| crystal | symmetry | case | experiment | functional | computed bandgap [eV] |
|---|---|---|---|---|---|
| PdGaO2 | R-3m | - | - | hybrid DFT (HSE06) | 0.00 |
| Mg3V2O8 | R-3m | (0001)-oriented surface, 9.1 Å thick film | bulk Mg3V2O8 (Cmce): optical gap = 3.85 eV (fundamental absorption boundary, optical absorption) | LDA+U | 1.66 |
| Mg2ZrRh | P4mm | (110)-oriented surface, 6.9 Å thick film | - | DFT (r2SCAN) | 0.00 |
| NbCoP | Pnma | (010)-oriented surface, 7.1 Å thick film | - | DFT (PBEsol) | 0.00 |
| ordered Hf0.5Ti0.5Si2 | Pmma | (100)-oriented surface, 9.0 Å thick film | - | hybrid DFT (HSE06) | 0.00 |
| ordered ZrTe2.5S0.5 | Pm | - | - | r2SCAN+D3(BJ) | 0.00 |
| CaTiF6 | Fm-3m | (110) surface, 11.6 Å film | - | DFT (LDA) | 3.85 |
| ThPtIn | P-62m | (10-10)-oriented surface, 19.5 Å thick film | - | HSE03 | 0.00 |
| Ba4GaGe7 | P-6m2 | - | - | HISS+SOC | 0.00 |
| La2AsTe | Pmmn | - | - | hybrid DFT (HSE06) | 0.00 |
| HfMoSi4 | P4/mmm | - | - | DFT (PBEsol) | 0.00 |
| Ba2CaCdTi2Se8 | Pm | - | - | vdW-DF | 1.19 |
| Ta2O5 | C2/m | - | Ta2O5 (phase not stated): band gap = 3.9 eV | RS-DDH | 5.61 |
| TaNb2WO8 | Imm2 | - | - | PBEsol+DMFT | 0.00 |
| ordered Al0.25In0.5Ga0.25Se0.5S0.5 | Cm | - | - | TPSSh | 2.28 |
| IrP2 | P21/c | - | optical gap = 1.0 eV (arsenopyrite, powder, 295 K, approximate, diffuse reflectance) | GW (G₀W₀@r2SCAN) | 1.32 |